Relaxed structures from a DFT study of the gas-phase protolysis Ru(Me-amd)2(CO)2 + H2O2 → Ru(Me-amd)(OOH)(CO)2 + HMe-amd; HMe-amd: N,N'-dimethylacetamidine, Me-amd: N,N'-dimethylacetamidinate

They can include metastable forms and fragments. Learned potentials proposed many of the starting structures.

A free molecule (6 C, 10 H, 2 N, 4 O and 1 Ru atoms, singlet), relaxed in ωB97X-D3(BJ):
23
pbc="F F F"
Ru 0.969 -0.882 -0.947
C -1.402 1.381 -1.537
H -2.38 0.864 -1.517
H -1.565 2.424 -1.209
H -1.066 1.409 -2.584
N -0.4 0.708 -0.745
C -0.466 0.579 0.583
C -1.411 1.372 1.442
H -1.32 2.444 1.212
H -1.228 1.223 2.512
H -2.447 1.072 1.22
N 0.379 -0.349 0.985
C 0.631 -0.802 2.327
H 1.715 -0.822 2.524
H 0.163 -0.156 3.086
H 0.25 -1.828 2.472
C -0.32 -2.182 -1.079
O -1.144 -2.974 -1.178
C 2.294 -2.206 -0.719
O 3.081 -3.015 -0.538
O 1.636 -0.255 -2.744
O 2.29 0.596 -1.777
H 1.739 1.398 -1.787

The products' complex (10 C, 20 H, 4 N, 4 O and 1 Ru atoms, singlet), relaxed in ωB97X-D3(BJ):
39
pbc="F F F"
Ru 1.122 -0.383 -0.545
C -1.964 1.556 2.323
H -2.382 2.265 1.595
H -2.778 0.876 2.628
H -1.642 2.137 3.205
N -0.873 0.86 1.678
C -0.05 -0.02 2.262
C -0.303 -0.388 3.706
H 0.418 0.127 4.359
H -0.188 -1.469 3.863
H -1.311 -0.099 4.024
N 0.937 -0.538 1.582
C 1.863 -1.431 2.267
H 1.498 -2.474 2.268
H 2.826 -1.422 1.741
H 2.06 -1.132 3.308
C -2.18 -0.988 -0.633
H -2.093 -1.489 0.342
H -2.721 -0.038 -0.466
H -2.807 -1.63 -1.278
N -0.861 -0.793 -1.177
C -0.605 -0.357 -2.398
C -1.642 0.014 -3.421
H -1.303 -0.233 -4.436
H -2.592 -0.502 -3.229
H -1.824 1.1 -3.375
N 0.706 -0.234 -2.574
C 1.309 0.585 -3.593
H 0.785 0.5 -4.561
H 1.32 1.652 -3.301
H 2.351 0.266 -3.75
C 2.91 0.183 -0.456
O 4 0.533 -0.45
C 1.598 -2.175 -0.721
O 1.873 -3.278 -0.871
O 0.414 1.578 -0.522
H -0.547 1.21 0.754
O 1.29 2.446 0.234
H 1.386 3.184 -0.383

The reactants' complex (10 C, 20 H, 4 N, 4 O and 1 Ru atoms, singlet), relaxed in ωB97X-D3(BJ):
39
pbc="F F F"
Ru 1.267 -0.066 -0.018
C 1.165 -2.497 2.162
H 0.42 -3.131 1.645
H 2.162 -2.882 1.899
H 1.031 -2.634 3.248
N 1.062 -1.118 1.767
C 0.313 -0.189 2.342
C -0.48 -0.379 3.606
H -1.472 -0.795 3.367
H -0.628 0.577 4.126
H 0.025 -1.074 4.291
N 0.327 0.914 1.607
C -0.513 2.065 1.792
H -0.665 2.313 2.856
H -0.044 2.938 1.313
H -1.513 1.939 1.332
C -1.935 -0.841 -0.077
H -2.294 -0.124 0.685
H -2.754 -1.013 -0.797
H -1.739 -1.795 0.433
N -0.717 -0.405 -0.728
C -0.677 0.702 -1.499
C -1.885 1.252 -2.199
H -1.647 2.124 -2.82
H -2.318 0.469 -2.84
H -2.645 1.546 -1.459
N 0.541 1.181 -1.522
C 1.063 2.238 -2.344
H 0.292 2.709 -2.973
H 1.517 3.02 -1.713
H 1.852 1.848 -3.009
C 2.936 0.644 0.438
O 3.94 1.119 0.719
C 2.045 -1.279 -1.209
O 2.529 -2.026 -1.934
O -0.085 -1.482 -3.806
H 0.811 -1.847 -3.868
O -0.66 -2.316 -2.796
H -0.626 -1.704 -2.018
